Simulation summary

* Bi2ZnPdO6 (R3): r²SCAN + spin-orbit coupling (remark: The undoped crystal's own electrons and holes change the coefficient by 10 μV/K or more up to 10¹⁸ per cm³ at 600 K and up to 10¹⁹ at 900 K, and the second set's often at heavier doping and lower temperature too. Those values, of which some even have their sign reversed, hang on the gap, and on giving electrons and holes the same relaxation time. r2SCAN usually makes a gap too narrow. HSE06 gives these bands a gap of 1.74 eV) thermopower S (undoped, a direction, 600 K) -606 μV/K, thermopower S (undoped, a direction, 900 K) -424 μV/K, Seebeck tensor component S_cc at 600 K without doping -423 μV/K, Seebeck tensor component S_cc at 900 K without doping -342 μV/K
* Cu2WSe4 (copper tungsten selenide) (#111): r²SCAN + spin-orbit coupling (remark: The undoped crystal's own electrons and holes change the coefficient by 10 μV/K or more up to 10¹⁸ per cm³ at 900 K, and the second set's often at heavier doping and lower temperature too. Those values hang on the gap, and on giving electrons and holes the same relaxation time. r2SCAN usually makes a gap too narrow. HSE06 gives these bands a gap of 1.59 eV) S (undoped, 600 K) 58 μV/K, S (undoped, 900 K) 44 μV/K
* ThRh2 (#194): r²SCAN λ_e-ph 0.26, percentage of the electron-phonon coupling constant λ from the three lowest branches 34 %, T_c 0.00 K, anisotropic T_c 0.00 K, phonon-enhanced Sommerfeld coefficient 2.2 mJ/(K² mol of formula units), sum of the spin-up and spin-down DOS at the Fermi energy 0.25 per eV per atom
* Ba4GeP4 (#218): r²SCAN and r²SCAN+rVV10 static relative permittivity 18.4
* Ba3FeSbO7 (#107): r²SCAN+U rms vibrational amplitude of barium in the c direction at 298 K 0.076 Å, u_rms,⊥c(Ba, 298 K) 0.078 Å, rms vibrational amplitude of iron in the c direction at 298 K 0.080 Å, u_rms,⊥c(Fe, 298 K) 0.066 Å, rms vibrational amplitude of antimony in the c direction at 298 K 0.061 Å, u_rms,⊥c(Sb, 298 K) 0.052 Å
* Nd2Ta2O7Cl2 (#12): r²SCAN phonon free energy F_ph(50 K) 58 meV per atom, phonon free energy F_ph(100 K) 57 meV per atom, phonon free energy F_ph(200 K) 46 meV per atom, phonon free energy F_ph(298 K) 26 meV per atom, phonon free energy F_ph(600 K) -70 meV per atom, phonon free energy F_ph(1000 K) -254 meV per atom
* GdNiBi (#216), at 300 kelvin: r²SCAN heat-carrier mean free path (median) 25 nm, thermal-conductivity-weighted median phonon group velocity 2.0 km s⁻¹, median lifetime of the phonons responsible for heat conduction 13 ps
* CaMg2Ga2N4 (#8), holes: r²SCAN + spin-orbit coupling S (300 K, doping 1e+18 cm⁻³) 739 μV/K, S (300 K, doping 1e+19 cm⁻³) 540 μV/K, S (300 K, doping 1e+20 cm⁻³) 344 μV/K, S (300 K, doping 1e+21 cm⁻³) 155 μV/K